DFT results

We ran r2SCAN+rVV10 on one Pt atom on a free-standing GaSe monolayer missing one Se atom from its upper face (adsorption from the upper side, 63 sheet atoms per supercell) and found that its highest filled level relative to the vacuum (on the atom's side) is -6.03 eV and its lowest empty level relative to the vacuum (on the atom's side) is -3.55 eV.

When gaseous CFBr3 (name: tribromofluoromethane) is calculated with ωB97M-V//ωB97X-D3(BJ), the Br 4p share of the orbital emptied by vertical ionization is 100 % and the root-mean-square radius of the orbital emptied by vertical ionization is 2.2 Å.